sodalite (Al3Na4Si3O12Cl); DFT-r2SCAN; high-frequency edge of the phonon DOS: 1081 cm-1; centroid of the phonon DOS: 448 cm-1; Debye temperature θD from the average phonon frequency: 859 K; widest phononic band gap: 184 cm-1; ZPE: 83.2 meV/atom; constant-volume specific heat (Cv, 298 K): 0.811 J g⁻¹ K⁻¹
tolovkite (IrSbS), temp. 600 K; DFT-r2SCAN; ω at 50% κph accumulation: 65 cm-1; ω at 90% κph accumulation: 115 cm-1
8H hexagonal perovskite TaCrBa2O6, temp. 300 K; r2SCAN+U; lattice thermal conductivity along the a axis: 5.9 W/(m K); κL,b: 5.9 W/(m K); lattice part of the thermal conductivity along c: 5.5 W/(m K)
GaSiTe3 [P-31m, #162], mobile holes (h⁺); r2SCAN + SOC (remark: The undoped crystal's own electrons and holes change the coefficient by 10 μV/K or more up to 10¹⁸ per cm³ at 300 K, up to 10¹⁹ at 600 K and up to 10²⁰ at 900 K, and the second set's often at heavier doping and lower temperature too. Those values, of which some even have their sign reversed, hang on the gap, and on giving electrons and holes the same relaxation time. r2SCAN usually makes a gap too narrow. HSE06 gives these bands a gap of 0.42 eV); highest power factor normalised by the relaxation time at room temperature: 16 ×10¹⁰ W/(m K² s); highest power factor normalised by the relaxation time at 600 K: 35 ×10¹⁰ W/(m K² s); highest power factor normalised by the relaxation time at 900 K: 49 ×10¹⁰ W/(m K² s)